First-principles data

We ran DFT-PBE on the (11-20) surface of AlGaP2 (P3m1) (3.9 Å film) and found that its electron affinity is 3.78 eV.